Calculated properties

Within HSE06 on r2SCAN geometries, a Zn atom (bonded to 4 O at 1.92 to 2.09 Å) in amorphous indium-zinc oxide (2:1 In:Zn) (defect-free, quenched sample 4) (remark: such values missed their lab check; a learned potential made the glass) is found to have a C_Q (e²qQ/h) of ⁶⁷Zn of 32.6 MHz.
Within LAK on r2SCAN+rVV10 geometries, hexagonal 2H-MoS2 (P63/mmc) with Mo sites 4.17% occupied by W (7.7×10²⁰ dopants/cm³) (bulk layered crystal, periodic array of neutral dopants, at the undoped r2SCAN+rVV10 lattice, no spin-orbit coupling) (remark: not checked against measurements) is found to have a height of the K conduction valley above the conduction band minimum, undoped host of 0.039 eV and a change on doping of the K conduction-band valley energy relative to EC of 0.011 eV.
Within RPBE//r2SCAN+rVV10, the etch step (*Si)(*SiF)2SiF + Cl(g) → (*Si)(*SiF)SiClF + *SiF• (Cl• breaking the Si-Si chain bond) on F-terminated Si(110) (one F per surface Si atom) (1.25 nm² cell) (remark: r2SCAN+rVV10 missed its lab check on barriers; a barrierless path may exist; a lower path may exist; any barrier to the etchant's arrival is left out; other bonds change too; semilocal DFT tends to lower or remove radicals' barriers; the saddle covers only a later part of the step; the saddle may be that of another motion) is found to have an activation energy barrier with the start of the path taken as zero of 1.44 eV.
Within DD-RSH-CAM, substitutional Ce on the Ge site in cristobalite-like GeSe2 (I-42d) (remark: this charge state isn't settled) is found to have a nearest-neighbor Ce-Se distance (charge state +1) of 2.76 Å, a Ce dopant offset from the lattice site at q = +1 of 2.48 Å, a nearest-neighbor Ce-Se distance (charge state -1) of 2.80 Å, a Ce dopant offset from the lattice site at q = -1 of 1.06 Å, a nearest-neighbor Ce-Se distance (charge state -3) of 2.85 Å and a Ce dopant offset from the lattice site at q = -3 of 0.26 Å.
A free-standing 0.4 nm thick (001) film of Pt2Si (I4/mmm) (3 atomic layers, both faces Si-terminated, 300 K, current along [010]) was studied in RPBE on rescaled r2SCAN geometries (remark: not checked against measurements), where its width-normalized ballistic conductance equals 1.57 G₀/nm, its specific ballistic conductance Gb/A equals 0.302 ×10¹⁵ S/m², its ratio of ballistic conductance per cross-sectional area to that of the bulk equals 0.617 and its conductivity normalised by its bulk value at the same constant τ equals 0.479.
Ag interstitial in a-SiOCN with 11% H (charge +1, mean over cells) was studied in PBEsol on r2SCAN geometries (remark: not checked against measurements; the glass is a bond-switching model), where its barrier for 10 Å migration out of its deepest site equals 0.87 eV.
Within LAK on r2SCAN geometries, a Ga atom (bonded to 5 O; 2.96 Å from the defect) at an O vacancy holding one H (charge -1; as H on metal; the missing O was bonded to 2 In and 2 Ga; nearest metals In at 1.6 Å, In at 2.1 Å, Ga at 2.2 Å, Ga at 2.3 Å and Zn at 3.4 Å) in non-crystalline In–Ga–Zn oxide with [In]:[Ga]:[Zn] = 2:3:1 (remark: such values missed their lab check; a learned potential made the glass; metals trap two of the electrons, and in HSE06 such forms are almost never as stable as charge +1) is found to have a nuclear quadrupole coupling constant C_Q of ⁷¹Ga of 9.6 MHz.
Within RPBE on rescaled rev-vdW-DF2 geometries, inward diffusion of N at the Mo/Si-terminated tetragonal MoSi2(110) surface (the most weakly bound atom of an adsorbed layer of 9.3 N atoms/nm² (5 per cell), with the others left on the surface, from its most stable site on the surface to that up to 2.15 Å deep) (remark: not checked against measurements; the layer reconstructs the surface, and other reconstructions may be lower; metastable, as a structure with another adatom moved lies lower; a whole plane shifted sideways, so it may depend on the slab's size) is found to have an overall activation energy (no ZPE) of 1.17 eV.
Within r2SCAN+rVV10, anatase TiO2 with 4 P for Ti and 1 Ti vacancy in 16 formula units (lowest arrangement found, stress-free, space group P1) (remark: not checked against measurements) is found to have a lattice constant along the shortest axis of 3.746 Å, an intermediate lattice parameter of 3.995 Å, a length of the longest unit-cell vector of 9.599 Å, a volume per f.u. of 35.91 Å3 and a maximum displacement d_max from ideal sites of 1.25 Å.
Within HSE06 ΔSCF on r2SCAN geometries, an O atom (neighbours Ga at 1.82 Å (which has 4 O), Ga at 2.00 Å (4 O), In at 2.16 Å (6 O), In at 2.31 Å (6 O); 2.33 Å from the defect) at an O vacancy holding one H (charge +1; as H on metal; the missing O was bonded to 1 In and 2 Ga; nearest metals Ga at 1.9 Å, In at 2.2 Å, Ga at 2.4 Å, Ga at 2.9 Å and Ga at 3.5 Å) in amorphous indium-gallium oxide (1:1 In:Ga) (remark: not checked against measurements; a learned potential made the glass; without the cell's charged background, about 0.2 eV higher per unit of positive charge) is found to have an O 1s core-level shift (CLS) from the mean O binding energy in the pristine film of 0.74 eV.
β-Ga2O3 (C2/m) with Ti on 1.67% of the Ga sites (6.3×10²⁰ cm⁻³) (periodic array of neutral dopants, site beside 6 O, at the undoped r2SCAN lattice, no spin-orbit coupling) was studied in r2SCAN (remark: not checked against measurements; dopant states pin the Fermi level, so the carrier count is an estimate), where its host-core-aligned shift of the valence band maximum (VBM) with doping equals -0.011 eV, its remaining spectral weight at the top of the valence band equals 100 %, its VBM weight on Ti equals 0.0 %, its minority-minus-majority spin splitting of the valence band maximum (VBM) equals 0.000 eV, its ΔEC on doping (host-core aligned) equals 0.047 eV and its Bloch character retained by the conduction band edge equals 98 %.
Within r2SCAN+rVV10 + harmonic transition-state theory on rescaled r2SCAN geometries and vibrations, F interstitial migration in ZrC (Fm-3m) (at rest F takes a site of C and pushes that atom out) (remark: not checked against measurements; most of the impurity would be trapped at vacancies, so a measured diffusivity would be lower; reaching this path from the most stable site may cost more) is found to have a base-10 logarithm of the diffusivity D (m²/s) at 100 °C of -51.0, a base-10 logarithm of the diffusivity D (m²/s) at 400 °C of -31.7, a base-10 logarithm of the diffusivity D (m²/s) at 800 °C of -22.8, a diffusion Ea (local Arrhenius slope, 400 °C) of 3.21 eV and a common logarithm of the diffusion frequency factor D₀ in m²/s at 400 °C of -7.7.
the Si–Si cleavage step in silicon wet etching by aqueous HF with H3O⁺ (cluster model SiH2(OH)-SiH3) (3 further explicit waters, etchant at 1 mol/L, its parts already together, associative path) was studied in ωB97M-V/SMD//B3LYP-D4 (remark: this method missed its lab check), where its electronic complexation energy (reactant complex minus separated reactants) equals -38.1 kJ mol⁻¹, its TS1 electronic energy relative to infinitely separated reactants (Si-F bond forming, 3 H transfers) equals -10.3 kJ mol⁻¹, its ΔE_elec of the intermediate (adduct) vs. separated reactants equals -54.4 kJ mol⁻¹, its TS2 electronic energy relative to separated reactants (Si-Si bond breaking, 3 H transfers) equals 47.2 kJ mol⁻¹ and its electronic energy of the exit-channel complex relative to the separated-reactant asymptote equals -157.6 kJ mol⁻¹.
N2O(ad) → N2(ad) + O(ad) on Cp/Ir(111) (Cp precoverage 1.9 × 10¹⁴ cm⁻²) (1.61 nm² cell) was studied in r2SCAN+rVV10//rev-vdW-DF2 (remark: the same calculation in rev-vdW-DF2 missed its lab check on clean surfaces' barriers; the layer rearranges into a lower form than its reference; the layer has a lower arrangement that the search missed; counts from the reactant's rearranged layer; the top may be too high, as its layer is in a higher form than the reactant's), where its transition-state energy relative to the adsorbed reactant equals 0.15 eV.
polar Pca2₁ Hf0.5Zr0.5O2 with cation-site fractions of 6.25% Sr and 6.25% W (stress-free, one quasi-random Hf14Zr14Sr2W2O64 cell) was studied in HSE06 (remark: not checked against measurements), where its VRH bulk modulus equals 163 GPa and its shear modulus (Voigt–Reuss–Hill average) equals 92 GPa.
Within r2SCAN+rVV10, substitutional Cd on the As site in α-As2Se3 (on the 4e site with 3 Se neighbours at a mean 2.42 Å) is found to have a nearest-neighbor Cd-Se distance (charge state +3) of 2.65 Å, a Cd dopant offset from the lattice site at q = +3 of 2.30 Å, a nearest-neighbor Cd-Se distance (charge state +1) of 2.63 Å, a Cd dopant offset from the lattice site at q = +1 of 1.38 Å, a nearest-neighbor Cd-Se distance (charge state -1) of 2.61 Å and a Cd dopant offset from the lattice site at q = -1 of 0.27 Å.
Within r2SCAN+rVV10, a freestanding ZrO2 membrane with (-111) faces and 6 cation layers, derived from the monoclinic P21/c polymorph (bare, doped with 1 Ti for Zr per 44 Å² cell, dopants in the second cation layer) (remark: not checked against measurements) is found to have a mean change on doping in the bond vectors of cation layer 1, counted from the face near the dopants of 0.06 Å, a mean change on doping in the bond vectors of cation layer 2, counted from the face near the dopants of 0.10 Å, a mean change on doping in the bond vectors of cation layer 3, counted from the face near the dopants of 0.03 Å, a mean change on doping in the bond vectors of cation layer 4, counted from the face near the dopants of 0.01 Å, a mean change on doping in the bond vectors of cation layer 5, counted from the face near the dopants of 0.00 Å and a mean change on doping in the bond vectors of cation layer 6, counted from the face near the dopants of 0.00 Å.
Ge on Si's site next to interstitial H in β-Si3N4 (P63/m) (net spin 1 μB at charge 0 and 0 μB at charge -1) was studied in HISS (remark: it has rearranged away from the named sites; one charge is never the lowest (negative U)), where its mass-weighted atomic displacement between the relaxed 0 and -1 charge states equals 2.64 amu^½ Å and its largest atomic displacement between the 0 and -1 charge states equals 0.29 Å.
Within LDA, an α-In2Se3-type monolayer of Al2SeTe2 (Se-Al-Te-Al-Te from the bottom) (the polar form is the one with its fourfold metal below, in a form with sixfold metals and the middle anion centred (AbCaB), on the polar form's lattice) (remark: not checked against measurements; rough, as the gap is nearly or fully closed; the gap closes away from the polar form, so it's sensitive to the k-mesh) is found to have a total energy minus that of the polar structure of 49.50 meV per 5-atom cell.
Within r2SCAN+rVV10, Sr and Ge co-doped wurtzite GaN (4.17% and 4.17% of cation sites, respectively) (stress-free, one quasi-random Ga44Sr2Ge2N48 cell) is found to have a cell volume divided by the number of cation sites of 23.20 Å3, an axial ratio of 1.627 and an internal parameter u averaged over the cell of 0.3770.
Within r2SCAN+rVV10, Bi–K co-substituted SrZrO3 perovskite, 1 Bi + 1 K on Sr sites in a 8-f.u. cell (lowest arrangement found, stress-free, space group P1) (remark: not checked against measurements; functionals give different space groups) is found to have a Bi effective coordination number of 5.7, a largest deviation of Bi from its ideal lattice site of 0.47 Å, an average bond length dav of K of 2.856 Å, a min. K bond length of 2.626 Å, a K effective coordination number of 9 and a largest deviation of K from its ideal lattice site of 0.08 Å.
An O atom (bonded to 1 In, 1 Ga and 1 Zn at 1.83 to 2.15 Å) in non-crystalline In–Ga–Zn oxide with [In]:[Ga]:[Zn] = 1:4:1 (defect-free, quenched sample 8) was studied in r2SCAN (remark: such values missed their lab check; a learned potential made the glass), where its ¹⁷O quadrupolar coupling constant C_Q equals 5.02 MHz and its electric-field-gradient (EFG) asymmetry η equals 0.50.
Within LDA on r2SCAN+rVV10 geometries, ferroelectric orthorhombic (Pca2_1) Hf0.5Zr0.5O2(001) sandwiched between TaN(110) electrodes under short-circuit conditions (8 cation planes thick, ordered alloy, rock-salt TaN strained to fit the film, abrupt single-domain model, polarization counted from cubic fluorite) (remark: the same calculation in r2SCAN+rVV10 missed its lab check; includes any change in the interface's bonding) is found to have an n-type Schottky barrier for P away from the electrode relative to P toward it of 0.74 eV.
An O atom (of a hydroxyl; neighbours Ga at 1.85 Å (which has 4 O), Zn at 2.20 Å (4 O), In at 2.22 Å (5 O); H at 1.015 Å; 1.01 Å from the defect) at interstitial H (charge +1; as a hydroxyl; nearest metals Ga at 2.5 Å, In at 2.7 Å, Zn at 2.7 Å, Zn at 2.7 Å and Zn at 2.9 Å) in non-crystalline In–Ga–Zn oxide with [In]:[Ga]:[Zn] = 1:1:2 (1 eV broadening, energy scale calibrated to ZnO's measured peak) was studied in r2SCAN with a full core hole (remark: not checked against measurements; a learned potential made the glass), where its absorption cross-section at the only O K-edge peak equals 1.79 Mb.
gaseous Cr(acac)3 (name: tris(acetylacetonato)chromium) was studied in r2SCAN-D4//ωB97X-D3(BJ) (remark: not checked against measurements; a ground state's spin is unsure; this method's vertical and adiabatic electronic energies are in an impossible order, so at least one is poor), where its IE_ad equals 7.10 eV and its adiabatic EA equals -0.01 eV.
the polar Pca2₁ phase of HfO2 with 12.5 cat.% Ti (clamped to the polar phase's (111) plane at +2% biaxial strain, in its own lowest orientation, one quasi-random Hf28Ti4O64 cell) was studied in r2SCAN+rVV10 (remark: not checked against measurements), where its minimum pseudocubic lattice parameter equals 5.007 Å, its length of the middle pseudocubic axis equals 5.048 Å and its long-axis lattice parameter of the pseudocubic cell equals 5.292 Å.
Within r2SCAN+rVV10 on rev-vdW-DF2 geometries, an ordered monolayer of the amine C8H19N (R-NH2 → RNH2*, R = octyl) on α-Al2O3 (surface orientation (1-102), no adsorbates) (remark: not checked against measurements; a small difference, which magnifies errors) is found to have a ΔE_rxn per additional molecule for a coverage change from 2.74 to 4.11 nm⁻² (exothermic if negative) of -2.7 eV.
Ni(EtCp)2 adsorbed on Al/Ni-terminated NiAl(110) precovered with 21.9 Ni per nm² (1.64 nm² cell) was studied in optB88-vdW//rev-vdW-DF2 (remark: the same calculation in rev-vdW-DF2 missed its lab check on clean surfaces; the program warned about an electronic state), where its adsorbate binding energy (negative = attractive) equals -2.42 eV.
Hf0.5Zr0.5O2 (polar orthorhombic Pca2₁) doped with Pr on 18.8% of the cation sublattice and charge-balanced by vacancies on 4.69% of O sites (stress-free, one quasi-random Hf13Zr13Pr6O61 cell) was studied in r2SCAN+rVV10 (remark: not checked against measurements; the polar phase is strongly distorted), where its VRH bulk modulus equals 190 GPa and its shear modulus (Voigt–Reuss–Hill average) equals 84 GPa.
Within HSE06, Li on Al's site in zinc-blende AlP (F-43m) (remark: a charge may not be stable) is found to have a (+1/0) donor level above the valence band of 0.01 eV, a (+1/0) donor level below the conduction band of 2.27 eV, a (0/-1) acceptor level above the valence band of 0.67 eV, a (0/-1) acceptor level below the conduction band of 1.61 eV, a (-1/-2) double acceptor level above the valence band of 0.90 eV and a (-1/-2) double acceptor level below the conduction band of 1.38 eV.
Within r2SCAN+rVV10, the reaction O-H* + O-Pd(hfac)* → (O)2Pd* + Hhfac (later ligand exchange; following O-H* + Pd(hfac)2 → O-Pd(hfac)* + Hhfac; the grafted Pd is bonded to one O and one OH of the surface) on OH-covered a-SiO2 with 4.1 OH sites per nm² (1.45 nm² cell) (remark: may be largely strain; one patch of a glass that a learned potential made) is found to have a highest occupied orbital energy E_HOMO of the reacted slab (vacuum level at zero, any gaseous product desorbed) of -6.93 eV, a post-reaction slab LUMO (vs. vacuum, any volatile product removed) of -5.74 eV and a reaction-induced change in the cell's outward surface dipole, with any gaseous byproduct removed, relative to the surface before the step of 0.26 e Å.
Within HSE06, substitutional Mg on the Hf site in HfO2 (Pca2_1) (net spin 0 μB at charge 0 and 1 μB at charge -1) (remark: one charge is never the lowest (negative U); one vibration describes it poorly; from an extrapolated curve; such values missed their lab check) is found to have a Huang–Rhys factor S for relaxation in charge state 0 from the geometry of charge state -1 of 41.